Simulation summary

TiN(111) with a monolayer of O occupying the next N sites and an H:O ratio of 1:3 in that layer, versus amorphous SiO₂ with 4.1 OH per nm², initial uptake of tricarbonyl(trimethylenemethane)ruthenium after the inhibitor trimethoxy(propyl)silane (100 Pa; a layer with a one-molecule gap in each cell wherever it stays), p_precursor = 10 Pa by transition-state theory on rev-vdW-DF2//r2SCAN+rVV10 (no better than guessing on published processes) (remark: this method missed its lab check on sticking probabilities; first steps on ideal surfaces, not a film's selectivity; one patch of a glass that a learned potential made; the limits are for a further step that takes 1 s or no time; the reference surface relaxed to a lower form; the slab has a lower form; this approach missed its lab check on selectivity; uptake on oxidised TiN is rough) => lower limit of log10 of the uptake rate on oxidised TiN over that on SiO₂ at 250 °C -6.4, lower limit of log10 of the uptake rate on oxidised TiN over that on SiO₂ at 350 °C -7.0, upper limit of the common logarithm of the ratio of the uptake rate on oxidized TiN to that on SiO₂ at 250 °C -4.0, upper limit of the common logarithm of the ratio of the uptake rate on oxidized TiN to that on SiO₂ at 350 °C -0.8